First-principles data

The (010) facet of BiCu2Ba2S5 (space group C2/m) (4.0 Å thick layer) was studied in HSE06, where its WF equals 4.59 eV.

Ga3InN3As (space group Cm) was studied in r2SCAN+SOC, where its DOS within ~0.4 eV of EF equals 0.053 states/eV per atom.

The (11-20) surface of MgPbSnS3 (space group P3m1) (7.9 Å film) was studied in PBEsol, where its surface formation energy equals 0.35 J/m^2.

Within r2SCAN+D3(BJ)-ATM, the (11-20) surface of SrBiO3 (space group R-3) (9.1 Å film) is found to have a theoretical electronic band gap of 1.11 eV.

SnCaGeP2 (space group R3m) was studied in r2SCAN+rVV10, where its volume equals 22.3 Å³/atom.

A thin (100)-oriented layer of BeCN2 (≈9-Å-thick layer with the outermost C substituted by Si, indices in the ordered crystal's lattice basis) was studied in WC, where its conduction band minimum below the vacuum level equals 4.36 eV.

The (001) facet of In2SrI4 (space group C2/m) (16.4 Å thick layer) was studied in PBEsol, where its conduction band minimum below the vacuum level equals 3.01 eV.

Within HSE06, lead on the aluminum site (site 1 of 3) in Al5W (space group P6_322) (site fraction 1/40) (remark: doubtful: it includes the strain energy of another functional's geometry) is found to have a substitution energy E_sub of 2.68 eV.

Within PBEsol, a neutral Sc vacancy (next to 1 Sc, 3 Y and 12 Zn) in YSc3Zn8 (space group P3m1) (36-atom cell, from the pure elements) is found to have an E_f of 1.26 eV.

Within LDA, Sn2InAg12 (space group I4/m) is found to have a theoretical electronic band gap of 0.00 eV.

Within PBEsol, a thin (010)-oriented layer of Ag2Ba4N (≈12-Å-thick layer with the outermost Ba substituted by Pb, indices in the ordered crystal's lattice basis) is found to have a WF of 2.92 eV.

Within vdW-DF, a neutral missing chlorine atom (next to 1 Mg and 2 Mn) in a sheet of MnMg2Cl6 (supercell size: 27 atoms) (remark: doubtful) is found to have an IP of 4.79 eV.